[DFT (r2SCAN)] (1 0 0)-oriented Ir5Rh4 surface in No. 139, thickness t = 4.0 Å: mean distance to the nearest neighbour = 2.534 Å, distance between the film's outermost nuclei = 2.486 Å, shortest distance between two atoms = 2.463 Å
[DFT (r2SCAN)] (11-20)-oriented BaAu3Si surface in No. 160, thickness t = 16.9 Å: mean distance to the nearest neighbour = 2.615 Å
[DFT (r2SCAN)] (1 0 0)-oriented Zn5Se2Te3 surface in No. 44, thickness t = 6.3 Å: computed band gap = 2.1 eV
[DFT (PBEsol)] Hf8Al in I4/mmm, (110) surface, 13.2 Å film: density of states within about 0.2 eV of the Fermi level = 1.581 states/eV per atom
[revTPSS] Sc3PdAg2 in P4/mmm: density of states within about 0.4 eV of the Fermi level = 0.879 states/eV per atom
[PET-MAD-S 1.6 (machine-learned potential)] AuAg2 in No. 70, substitutional Ga impurity at the Au site (Ga_Au), 1 of 8 replaced: substitution energy = 0.2 eV
[DFT (PBEsol)] Ba3Sc2O7 in No. 139, neutral O-site vacancy (V_O) (site 3 of 3), 24-site supercell, all Δμ = 0 relative to the elemental phases: defect formation energy = 0.0 eV
[HSE12s] K2Ag2GeS4 in Fddd, (001) surface, 20.7 Å film: ionization energy = 5.6 eV
[DFT (r2SCAN)] CsK2Br3 in No. 164: hole mass (harmonic mean over directions) = 1.595 m_e
[DFT (r2SCAN)] W8Mo in No. 139: lattice constant a = 9.496 Å, lattice constant c = 3.170 Å
[DFT (r2SCAN)] Sr2NiCuSb2 in No. 187, neutral Ni-site vacancy (V_Ni), 24-atom simulation cell: mean outward shift of the defect site's first shell of neighbours = 0.104 Å, largest shift of a host atom = 0.104 Å
[DFT (r2SCAN)] Zr4AuSnC2 in No. 187, substitutional Pt impurity at the Au site (Pt_Au), 1 of 4 replaced: substitution energy = -0.5 eV
[hybrid DFT (HSE06)] Ta3NbO10 in No. 1, neutral O-site vacancy (V_O) (site 8 of 10), 28-site supercell, all Δμ = 0 relative to the elemental phases: defect formation energy = 6.4 eV
[PET-OMat-S+D3(BJ) (machine-learned potential)] Sr2GeS4 in No. 11, substitutional Lu impurity at the Sr site (Lu_Sr) (site 2 of 2), 1 of 8 replaced: substitution energy = 1.1 eV
[optB86b-vdW] Ru5Co7 in No. 156 (remark: doubtful: it includes the strain energy of another functional's geometry): energy of formation = 0.1 eV/atom
[DFT (PBEsol)] HfZrTiS6, freestanding sheet: electron affinity = 5.6 eV